Computed values

A Zn atom (bonded to 4 O; 3.97 Å from the defect) at an O vacancy holding one H (charge +1; as H on metal; the missing O was bonded to 4 Zn; nearest metals Zn at 1.9 Å, Zn at 1.9 Å, Zn at 2.4 Å, Zn at 3.1 Å and Zn at 3.2 Å) in non-crystalline In-Zn oxide of metal composition In:Zn = 1:2 was studied in r2SCAN (remark: not checked against measurements; a learned potential made the glass; without the cell's charged background, about 0.2 eV higher per unit of positive charge; with the core hole its sign may differ), where its initial-state zinc 1s core-electron binding energy minus its mean value in the film without defects equals -0.07 eV and its defect-induced initial-state shift in the Zn 1s binding energy of the same atom equals -0.01 eV. Within r2SCAN, a Zn atom (bonded to 4 O; 3.39 Å from the defect) at interstitial H (charge -1; as H on metal; nearest metals Zn at 1.6 Å, Zn at 1.7 Å, Ga at 3.3 Å, Zn at 3.4 Å and Zn at 3.5 Å) in non-crystalline Ga-Zn oxide of metal composition Ga:Zn = 1:5 (remark: not checked against measurements; a learned potential made the glass; usually not the lowest form at this charge; includes a lasting rearrangement of the glass; without the cell's charged background, about 0.2 eV higher per unit of positive charge; with the core hole its sign may differ) is found to have an initial-state zinc 1s core-electron binding energy minus its mean value in the film without defects of -0.26 eV and a defect-induced initial-state shift in the Zn 1s binding energy of the same atom of 0.08 eV. Within r2SCAN, a Zn atom (bonded to 4 O; 3.68 Å from the defect) at an O vacancy holding one H (charge -1; as H on metal; the missing O was bonded to 4 Zn; nearest metals Zn at 1.9 Å, Zn at 1.9 Å, Zn at 2.0 Å, Zn at 2.5 Å and In at 3.0 Å) in amorphous In-Zn oxide (In:Zn = 1:5) (remark: not checked against measurements; a learned potential made the glass; it may ionize in a larger cell; metals trap two of the electrons, and in HSE06 such forms are almost never as stable as charge +1; without the cell's charged background, about 0.2 eV higher per unit of positive charge; with the core hole its sign may differ) is found to have an initial-state zinc 1s core-electron binding energy minus its mean value in the film without defects of -0.34 eV and a defect-induced initial-state shift in the Zn 1s binding energy of the same atom of -0.56 eV. Within r2SCAN, a Zn atom (with a share of the trapped electrons; neighbours O at 1.95, 1.97 and 2.07 Å; nearest metal Zn at 2.48 Å; 1.73 Å from the defect) at an O vacancy (charge 0; the missing O was bonded to 4 Zn; nearest metals Zn at 1.4 Å, Zn at 1.4 Å, Zn at 1.7 Å, Zn at 3.1 Å and Zn at 3.4 Å) in non-crystalline Ga-Zn oxide of metal composition Ga:Zn = 1:2 (remark: not checked against measurements; a learned potential made the glass; with the core hole its sign may differ) is found to have an initial-state zinc 1s core-electron binding energy minus its mean value in the film without defects of 0.70 eV and a defect-induced initial-state shift in the Zn 1s binding energy of the same atom of 0.80 eV. Within r2SCAN, a Zn atom (bonded to 4 O; 2.89 Å from the defect) at an O vacancy with one H 2.9 Å away (charge -1; as H on metal; the missing O was bonded to 3 In; the metals nearest to the vacant site are In at 1.9 Å, In at 1.9 Å, In at 2.0 Å, Zn at 2.9 Å and Ga at 3.5 Å) in amorphous InGaZnO₄ quenched at 3 K/ps (remark: not checked against measurements; a learned potential made the glass; metals trap two of the electrons, and in HSE06 such forms are almost never as stable as charge +1; includes a lasting rearrangement of the glass; without the cell's charged background, about 0.2 eV higher per unit of positive charge; with the core hole its sign may differ) is found to have an initial-state zinc 1s core-electron binding energy minus its mean value in the film without defects of -0.44 eV and a defect-induced initial-state shift in the Zn 1s binding energy of the same atom of 0.19 eV.